First-principles data

Calculations on a surface Ga atom (bonded to 3 O, and to Cl of the adsorbate; 0.1 Å below the adsorbate-free surface's top heavy atom; Ga-O 1.80 to 1.88 Å, Ga-adsorbate Cl 2.27 Å) beside reacted SiHCl3 (split into Cl2HSi (on Ga and O) and Cl (on Ga)) on clean (010) surface of β-Ga2O3 (adsorbed at an areal density of 0.73/nm²) with r2SCAN ΔSCF on r2SCAN+rVV10 geometries (remark: its lab check passed, but had no case like this; the surface is metastable, as it has a lower form; its calibration, in a metal, may not carry over; other products may be lower) yield a Ga 2p3/2 core ionization energy (relative to the vacuum level of the surface with no adsorbate, calibrated using one experimental peak) of 1124.09 eV.
With HSE06 ΔSCF on r2SCAN+rVV10 geometries, we obtain for a surface Ga atom (bonded to 3 As, and to F of the adsorbate; 0.2 Å below the adsorbate-free surface's top heavy atom) beside reacted F2 (split into F (on As) and F (on Ga)) on bare GaAs(110) (coverage 0.74 per nm²) (remark: its lab check passed, but had no case like this; its calibration, in a metal, may not carry over; other products may be lower) a Ga 2p3/2 core ionization energy (relative to the vacuum level of the surface with no adsorbate, calibrated using one experimental peak) of 1121.82 eV.
With HSE06 ΔSCF on r2SCAN+rVV10 geometries, we obtain for a surface Ga atom (bonded to 3 As, and to Cl of the adsorbate; 0.4 Å below the adsorbate-free surface's top heavy atom) beside reacted Si2Cl6 (split into Cl5Si2 (on As) and Cl (on Ga)) on In0.5Ga0.5As(110) (clean surface) (adsorbed at an areal density of 0.69/nm²) (remark: its lab check passed, but had no case like this; the alloy is an ordered stand-in; its calibration, in a metal, may not carry over; other products may be lower) a Ga 2p3/2 core ionization energy (relative to the vacuum level of the surface with no adsorbate, calibrated using one experimental peak) of 1121.95 eV.